DFT results

r²SCAN+rVV10 predicts that the reaction Hf-O + H2O → Hf-OH + H-O of one molecule with one Hf-O bond in glassy HfAl2O5 (at one 3.89 Å bond picked for a low transition state and for a low product, with the attacked Hf bonded to 6 O, and the leaving O to 1 Al and 2 Hf at angles of 64°, 67° and 134° to the bond, in the product) (remark: a learned potential made the glass; other bonds change too; the molecule falls apart with next to no barrier; the attacked bond doesn't fully break) has a q_Bader(attacked Hf) of 2.64 e, a Bader charge on the leaving O atom of -1.45 e, a Bader charge on the O atom of the molecule of -1.34 e and a partial charge (Bader) on the transferred H of 0.66 e.
HSE06 on r²SCAN geometries predicts that an O atom (bonded to 1 In, 2 Ga and 1 Zn; 2.49 Å from the defect) at an O vacancy (charge 0; the missing O was bonded to 1 Ga and 3 Zn; nearest metals Zn at 1.5 Å, Zn at 1.6 Å, Zn at 1.6 Å, Ga at 2.7 Å and In at 3.5 Å) in amorphous In-Ga-Zn oxide (In:Ga:Zn = 1:2:1) (remark: such values missed their lab check; a learned potential made the glass; the sign means little, as η is near 1) has an electric quadrupole coupling constant C_Q of the O-17 nucleus of -2.71 MHz.
LAK on r²SCAN geometries gives an O atom (bonded to 4 In at 2.06 to 2.28 Å) in non-crystalline In2O3 (defect-free quenched configuration #4) (remark: such values missed their lab check; a learned potential made the glass) an electric quadrupole coupling constant C_Q of the O-17 nucleus of -2.36 MHz.
r²SCAN on HSE06 geometries predicts that the N_O–Ga_Zn center in monoclinic InGaZnO4 (P2/m, monoclinic) (Ga and Zn ordered in rows, charge +1, spin 1/2, on the O site with 2 Ga and 2 Zn at a mean 2.03 Å, about Cs symmetry, nucleus: N with 3 Ga at 1.93 to 1.96 Å, part of the defect and with the most spin) (remark: in a test radical the isotropic part was over 25% off the all-electron value) has an isotropic ¹⁴N hfcc of 59.8 MHz and a nitrogen-14 anisotropic hyperfine parameter (A∥ − a)/2 of 39.1 MHz.
HSE06 ΔSCF on r²SCAN geometries predicts that the H_i–O_N center in GaN (charge 0, atom: N with 4 Ga at 1.92 to 1.96 Å, 2.4 Å from the defect) (remark: such values missed their lab check) has a N 1s core-level shift relative to the perfect crystal of -0.28 eV.
RPBE predicts that hydrogen diffusing interstitially in W (path: the lowest for long-range travel) (remark: the same calculation in PBEsol missed its lab check) has a pressure derivative of the migration barrier, dE_m/dP of 0.1 Å3, a dE_m/dε for in-plane biaxial strain, (110) plane (ε > 0 in tension, min. over orientations) of -47 meV/%, a biaxial strain sensitivity of the activation energy for migration, (110) plane, tension positive, signed maximum over orientations of 7 meV/%, a (∂E_m/∂ε)_min over orientations, uniaxial stress along [100], tension positive of -30 meV/% and an upper limit over orientations of the slope of hopping barrier versus tensile strain, uniaxial loading along [100] of 13 meV/%.
HISS + transition-state theory with r²SCAN prefactors predicts that hydrogen interstitial (H_i) in a-In-Ga-Zn-O with In:Ga:Zn = 2:1:1 (171-atom supercell, sample 6) (remark: a learned potential made the glass; the activation energy is too high, to judge by measurements) has a log₁₀ D_q (cm² s⁻¹), q = +1, at 100 °C of -18.6, a log₁₀ D_q (cm² s⁻¹), q = +1, at 200 °C of -14.8, a log₁₀ D_q (cm² s⁻¹), q = +1, at 300 °C of -12.3 and a log₁₀ D_q (cm² s⁻¹), q = +1, at 400 °C of -10.6.
PBEsol on HSE06 geometries gives Fe_i in beta-Si3N4 (P63/m, hexagonal) (charge +2, spin 2, about Ci symmetry, nucleus: N with 3 Si at 1.76 to 1.78 Å and 1 Fe at 2.38 Å, 2.38 Å from the atom with the most spin, mean of 6 alike) an isotropic ¹⁴N hfcc of 2.72 MHz, a nitrogen-14 anisotropic hyperfine parameter (A∥ − a)/2 of 0.95 MHz, a ¹⁴N quadrupole coupling constant e²qQ/h of -0.96 MHz and an atomic spin population (Voronoi partitioning) of 0.053 electrons.